BaCu2O2 (I41/amd), +1% uniaxial strain along [001]; HSE06 hybrid DFT; theoretical smallest direct gap 2.789 eV; strain energy E_s 0.463 meV per atom; axial stress under uniaxial loading (tensile positive) 0.807 GPa
Cs₂TaOBr₅ (I4mm, #107), pressurized to 3 GPa; GLLB-SC; theoretical smallest direct gap 3.340 eV
HgAl₂Te₄ (P4̄2m, #111); HSE06 hybrid DFT; theoretical smallest direct gap 1.593 eV; VRH shear modulus G 17.76 GPa; E_VRH 45.15 GPa; elastic stiffness constant C11 51.13 GPa; elastic stiffness constant C12 33.50 GPa; elastic stiffness constant C13 21.58 GPa
C₈H₁₀N₂O₆ (P1, #1), +2.4% strain along the [100] axis, no transverse cell relaxation; HSE06+D3(BJ); theoretical smallest direct gap 4.603 eV
Cs₂InBiI₆ (Fm3̄m, #225), +1.5% equibiaxial strain in (111); TPSSh; theoretical smallest direct gap 1.073 eV
Ca₄Hf₃TiO₁₁ (Pm, #6), lattice fixed to that of Sr₄Hf₃TiO₁₁; r2SCAN meta-GGA (remark: doubtful: the gap is so narrow that the bands may be crossed or inverted); theoretical smallest direct gap 0.390 eV
Mg₃Y₂LuN₃O₃ (C2/m, #12); HSE06 hybrid DFT; theoretical smallest direct gap 2.159 eV; direction-averaged hole mass m_h (harmonic mean) 0.351 m0
MgAgP (P4/nmm, #129); HSE12; theoretical smallest direct gap 0.377 eV; direction-averaged hole mass m_h (harmonic mean) 0.090 m0; VRH shear modulus G 39.11 GPa; E_VRH 101.7 GPa; elastic stiffness constant C11 145.0 GPa; elastic stiffness constant C12 37.71 GPa